CuAl$_2$S$_4$, Ge on the Al site (Ge$_{\mathrm{Al}}$) (4-fold site) in a sheet, 1 in every 8 substituted | MACE-MPA-0 (machine-learned potential) | substitutional energy 2.65 eV
Ga2PSb (P-4m2), neutral Ga-on-Sb antisite, under +1% of biaxial strain in the (001) plane, 32-atom cell, from the pure elements | revPBE (remark: doubtful: it includes the strain energy of another functional's geometry) | formation enthalpy 1.04 eV
Zr$_2$InC MAX phase (P6$_3$/mmc, #194), (10-10)-oriented surface, 5.8 Å thick film | DFT-r2SCAN | E$_{vac}$ − E$_F$ 4.17 eV
ordered Mg$_2$Si$_{0.5}$Ge$_{0.5}$ (R-3m, #166), (11-20)-oriented surface, 9.0 Å thick film | DFT-HSE06 | calculated direct gap E$_g$,dir 0.943 eV